Simulation summary

With DFT-r2SCAN, we obtain for interstitial P diffusion in orthorhombic ZrSi2 (space group Cmcm) (at the energy minimum P displaces one Si atom and sits on its lattice site) (remark: not checked against measurements; a lower path may have been missed) a migration barrier for diffusion within the (010) plane (without zero-point energy) of 1.13 eV and a migration barrier for diffusion within the (010) plane (with zero-point energy) of 1.12 eV.
With r²SCAN+rVV10 on rescaled r²SCAN geometries, we obtain for interstitial C diffusion in orthorhombic TiSi2 (space group Cmcm) (remark: not checked against measurements) a migration barrier for diffusion within the (010) plane (without zero-point energy) of 1.73 eV and a migration barrier for diffusion within the (010) plane (with zero-point energy from r2SCAN) of 1.69 eV.